* Y8CGe3Te4 (R-3m), neutral yttrium interstitial, 32-atom host supercell, chemical potentials taken from the elemental phases: MACE-MPA-0 (machine-learned potential) E_form 1.88 eV
* RaThN2 (P63/mmc), neutral thorium vacancy, 32-atom host supercell, chemical potentials taken from the elemental phases: hybrid DFT (HSE06) (remark: doubtful: it includes the strain energy of another functional's geometry) E_form 10.58 eV
* KNa2Au3As2 (R-3m), neutral arsenic vacancy, 32-atom host supercell, chemical potentials taken from the elemental phases: PET-OMat-S (machine-learned potential) E_form 1.51 eV
* Ga4Al3P3As4 (Cm), neutral arsenic-on-aluminum antisite (next to 1 As and 3 P), 28-atom host supercell, chemical potentials taken from the elemental phases: DFT (r2SCAN) E_form 3.04 eV
* InGa6P7 (Imm2), neutral phosphorus vacancy (site 1 of 4), 28-atom host supercell, chemical potentials taken from the elemental phases: BEEF-vdW (remark: doubtful: it includes the strain energy of another functional's geometry) E_form 3.03 eV
* HZn2BO4 (P21), neutral oxygen vacancy (site 4 of 4), 32-atom host supercell, chemical potentials taken from the elemental phases: SOGGA (remark: doubtful: it includes the strain energy of another functional's geometry) E_form 4.98 eV
* ordered Sn0.25Si0.75 (P-4m2), neutral tin-on-silicon antisite (site 3 of 5), supercell of 24 atoms, under tin-rich conditions: hybrid DFT (HSE06) (remark: doubtful: it includes the strain energy of another functional's geometry) E_form 0.46 eV
* NbAlC (P4/nmm), neutral carbon vacancy, 48-atom host supercell, chemical potentials taken from the elemental phases: hybrid DFT (HSE06) (remark: doubtful: it includes the strain energy of another functional's geometry) E_form 0.23 eV
* BaCuAsS4 (I-4), neutral sulfur interstitial, 28-atom host supercell, chemical potentials taken from the elemental phases: SCAN+rVV10 (remark: doubtful: it includes the strain energy of another functional's geometry) E_form -0.28 eV
* MgAg5Zn (P4/mmm), neutral zinc-on-silver antisite (11-fold site), 28-atom host supercell, chemical potentials taken from the elemental phases: DFT (r2SCAN) E_form 0.10 eV
* HfI3 (P-31m), neutral iodine interstitial, supercell of 24 atoms, under iodine-rich conditions: rev-vdW-DF2 E_form 0.69 eV
* Ba2CoAgN (P4/mmm), neutral cobalt vacancy, 30-atom host supercell, chemical potentials taken from the elemental phases: DFT (r2SCAN) (remark: doubtful: the cells may be in different spin or electronic states, so their differences needn't come from the stated change) E_form 0.63 eV
* MnPt4Pd3 (I4/mmm), neutral O interstitial, 32-atom cell, from the pure elements: DFT (PBEsol) E_form 1.56 eV
* SrPb2Te3 (P-3m1), neutral Sr-on-Pb antisite, 24-atom cell, from the pure elements: MACE-MPA-0 (machine-learned potential) E_form -2.71 eV
* La5Sn3Br (P63/mcm), neutral tin-on-bromine antisite, 36-atom host supercell, chemical potentials taken from the elemental phases: DFT (PBEsol) E_form 2.89 eV
* FeCo8S8 (Fm-3m), neutral S vacancy (5-fold site), 34-atom cell, from the pure elements: MACE-MPA-0 (machine-learned potential) E_form 3.23 eV